First-principles data

bare Ru(0001) versus methylated amorphous SiO2 (a model of SiOCH), with 2.8 Si-CH3 and 1.4 OH per nm², initial uptake of (2,4-dimethylpentadienyl)(ethylcyclopentadienyl)ruthenium after the inhibitor acetic acid (100 Pa; a layer with a one-molecule gap in each cell wherever it stays, which leaves SiOCH with none), precursor at 10 Pa
functional: transition-state theory on rev-vdW-DF2//r2SCAN+rVV10 (no better than guessing on published processes)
remark: this method missed its lab check on sticking probabilities; first steps on ideal surfaces, not a film's selectivity; one patch of a glass that a learned potential made; the slab may have a lower form; this approach missed its lab check on selectivity; uptake on Ru(0001) is rough; uptake on SiOCH may be too low
orders of magnitude by which uptake on Ru(0001) is faster than on SiOCH at 250 °C: -6.2
orders of magnitude by which uptake on Ru(0001) is faster than on SiOCH at 350 °C: -5.4